Calculated properties

Task: estimate the r2SCAN molecular dynamics result for one impact of a neutral 25 eV Ne atom on Cl-terminated Si0.5Ge0.5(100)-(2×1) (one Cl per dimer atom) (incident along the normal, aimed at a point 0.1 Å from the highest Si atom, on a line that passes 0.64 Å from Cl 1.9 Å above the top and 0.10 Å from Si at the top, slab at 0 K) (remark: one trajectory, not a mean).
Answer: largest depth attained by Ne along the inward normal from the uppermost host atom (negative above it) -2.49 Å, closest-approach distance r_min of the projectile to any chlorine atom 1.37 Å, closest-approach distance r_min of the projectile to any germanium atom 2.69 Å, closest-approach distance r_min of the projectile to any silicon atom 2.74 Å, maximum E_recoil over all Si atoms of the slab 2.63 eV and maximum E_recoil over all Ge atoms of the slab 1.47 eV